Computed values

Formula, Space group, Case, Theory, Remark, Result
Ti3MoSi2, Fmm2, -, GGA-PBEsol, -, N(E) within ~0.4 eV of E_F 0.736 states/eV per atom; G_VRH 115.7 GPa; modulus of elasticity (Hill average) 284.4 GPa; highest zone-center phonon frequency of the computed cell 465.5 cm^-1; enthalpy of mixing ΔH_mix from the I4/mcm end members Ti2Si and Mo2Si -50.38 meV per atom; ν_H 0.229
LaGa3, Pmmn, -, vdW-DF-C09, -, N(E) within ~0.2 eV of E_F 0.275 states/eV per atom
Mn2VO4, C2/m, -, GGA-PBEsol, not the ground state, average volume per atom 12 Å³/atom
Mg3Pt2CuGa3, P-62m, -, HSE, -, average volume per atom 17 Å³/atom
KTlO, R-3m, -, HSE06+D3, -, theoretical direct band gap 2.449 eV
Mg2Sc2Ni, Fmmm, -, GGA-PBEsol, -, N(E) within ~0.4 eV of E_F 0.703 states/eV per atom
TiVC2, R-3m, -, HSE, -, theoretical VBM–CBM gap 0.0 eV
PbCd3Se3Te, Pmm2, +3% biaxial strain in the (010) plane, r²SCAN, without LO-TO splitting, highest phonon wavenumber at q = 0 (without LO–TO splitting) 171 cm^-1
VMoSe3Te, P3m1, lattice fixed to that of TaMoSe3Te, rVV10, without LO-TO splitting, highest phonon wavenumber at q = 0 (without LO–TO splitting) 304 cm^-1
CsInBr3, Imm2, (001) in-plane biaxial strain of -1.5%, r²SCAN, -, lattice parameter a 9.187 Å; cell parameter along the b axis 14.56 Å; c-axis lattice parameter 6.571 Å; ρ_calc 3.682 g cm⁻³; average nearest-neighbor distance 2.792 Å; minimum first-shell coordination distance d_min of Cs 3.622 Å
VTa2Nb2, C2/m, -, r²SCAN, -, lowest ω_opt(Γ) (< 0 if imaginary) 81.43 cm^-1
AlB3N3As, R3m, -, HISS+SOC, -, average volume per atom 9 Å³/atom
AgTeF6, Fm-3m, "+2.4% biaxial strain parallel to (111), zero out-of-plane strain", PBEsol+D3, -, N(E) within ~0.2 eV of E_F 0.190 states/eV per atom
HfSnSe2Te2, P-3m1, -3.6% axial strain in the [0001] direction, rVV10, -, N(E) within ~0.2 eV of E_F 0.207 states/eV per atom; total energy per atom referenced to zero strain 4.337 meV per atom; uniaxial tensile stress (negative in compression) -1.265 GPa
Ti4CuGa, I422, -, PET-OMat-S (machine-learned potential), -, bulk modulus K 107 GPa
CuPbSeTe, Pmn21, -, r²SCAN+rVV10, without LO-TO splitting, highest phonon wavenumber at q = 0 (without LO–TO splitting) 233 cm^-1